Simulation summary

We ran rVV10 on Bi2OS2 (P4/nmm) (+3% biaxial strain in the (110) plane, other dimensions held) and found that its min. optical phonon freq. at Γ (imag. as negative) is -92.97 1/cm.
When CaCl2-type platinum dioxide (uniaxially strained by -4.5% along [001]) is calculated with r2SCAN meta-GGA, the min. optical phonon freq. at Γ (imag. as negative) is 176.3 1/cm.
We ran DFT (PBEsol) on Zn₃Ca₂S₄Se (I4̄m2) and found that its min. optical phonon freq. at Γ (imag. as negative) is -31.70 1/cm, its direction-averaged optical dielectric constant is 5.281, its isotropically averaged refractive index n(λ → ∞) is 2.298 and its signed birefringence (nε − nω) is -0.027.
We ran PET-OMat-S (machine-learned potential) on Pb4CdSTe4 (R-3m) and found that its min. optical phonon freq. at Γ (imag. as negative) is 22.87 1/cm.
We ran PET-OMAD-S (machine-learned potential) on AuCuIn₂Te₄ (gold copper indium telluride) (I4̄) and found that its min. optical phonon freq. at Γ (imag. as negative) is 30.95 1/cm.
We ran MACE-MPA-0 (machine-learned potential) on Ti2NbSi3 (P-6m2) and found that its min. optical phonon freq. at Γ (imag. as negative) is 89.74 1/cm.
When Ga₄PAsSb₂ (Pmm2) (uniaxially strained by +1.5% along [010]) is calculated with r2SCAN meta-GGA, the min. optical phonon freq. at Γ (imag. as negative) is 59.75 1/cm.
When Hf2GaC (R-3m) (+1.5% uniaxial strain along [11-20]) is calculated with r2SCAN meta-GGA, the min. optical phonon freq. at Γ (imag. as negative) is 117.3 1/cm.
When SrSb (strontium antimonide) (P6₃/mmc) is calculated with DFT (PBEsol), the min. optical phonon freq. at Γ (imag. as negative) is -103.2 1/cm.
When RbCdBiF₆ (rubidium cadmium bismuth fluoride) (P312) is calculated with r2SCAN meta-GGA, the min. optical phonon freq. at Γ (imag. as negative) is -51.09 1/cm, the direction-averaged optical dielectric constant is 2.205, the isotropically averaged refractive index n(λ → ∞) is 1.485 and the signed birefringence (nε − nω) is -0.107.
We ran DFT-LDA on Sb₃Te₂ (R3̄m) and found that its min. optical phonon freq. at Γ (imag. as negative) is 54.74 1/cm.
We ran DFT (PBEsol) on Ta₂BaAs₂O₁₁ (R3̄m) and found that its min. optical phonon freq. at Γ (imag. as negative) is -71.62 1/cm, its direction-averaged optical dielectric constant is 3.953, its isotropically averaged refractive index n(λ → ∞) is 1.988 and its signed birefringence (nε − nω) is -0.104.